ωB97X-D3(BJ) run on gaseous SnF4(C2H4)⁻, doublet, in loosely held pieces, anion of: (ethylene)tetrafluorotin finished: shortest d(Sn–F) = 1.945 Å, shortest d(Sn–C) = 4.319 Å